- Cd2Ge2AsP3 [C2]: PET-MAD-S 1.6 (machine-learned potential) atomic volume 23.1 Å^3/atom
- monoclinic GaIn2SbTe6 [Pm, #6]: r2SCAN+rVV10 atomic volume 30.8 Å^3/atom
- orthorhombic In3Ga2AlP6 (indium gallium aluminum phosphide) [Pmm2, #25]: PBEsol atomic volume 22.7 Å^3/atom
- trigonal HgGaSTe [P-3m1, #164]: LDA atomic volume 24.1 Å^3/atom